[r²SCAN+rVV10] GdAg3Br6 (gadolinium silver bromide) (space group C2, no. 5): volumetric mass density = 5.71 g/cm^3, E_hull (compound itself excluded from the hull) = 24 meV atom⁻¹, atomization energy per atom = 3.35 eV/atom